According to rev-vdW-DF2, Na substituting for Si in 1T-SiTe2 [P-3m1] (1 in 9) has a density of states within about 0.4 eV of the Fermi level of 0.538 states/eV per atom.

At the DFT-HSE06 level, Na incorporated on the Zr sublattice (site 1 of 3) in Sn2Zr3HfN2 [P3m1, No. 156] (1 out of 12) shows a density of states within about 0.4 eV of the Fermi level of 0.368 states/eV per atom.

According to DFT (LDA), La8As3P3N [R-3m] has a density of states within about 0.4 eV of the Fermi level of 0.540 states/eV per atom.

At the rev-vdW-DF2 level, Bi incorporated on the Sn sublattice in SnGeSe3 [P-31m, No. 162] (1 out of 6) shows a density of states within about 0.4 eV of the Fermi level of 0.315 states/eV per atom.

According to HSE12, ZnAg2AsS4 [I-4, No. 82] (remark: doubtful: the cell's symmetry or starting geometry may have kept it from a lower structure) has a density of states within about 0.4 eV of the Fermi level of 0.281 states/eV per atom.

At the DFT-HSE06 level, Ga substituting for In in PtIn2 [Fm-3m] (2.5% Ga) shows a density of states within about 0.4 eV of the Fermi level of 0.339 states/eV per atom.

According to DFT-PBEsol, IrMn2Hf3 [P4/mmm, No. 123] has a density of states within about 0.4 eV of the Fermi level of 0.793 states/eV per atom, a spin polarisation near the Fermi level of -25.38 %, a shear modulus (Hill average) of 71.76 GPa, a Young's modulus (Hill average) of 191.3 GPa, an elastic constant C11 of 289.3 GPa and an elastic constant C12 of 145.0 GPa.

According to DFT-r2SCAN, neutral interstitial Ga in GaB4P5 [R3m, No. 160] (40-atom supercell) (remark: doubtful: the average over energy may be far from the value at the Fermi level itself, and can even change the other way) has a density of states within about 0.4 eV of the Fermi level of 0.070 states/eV per atom.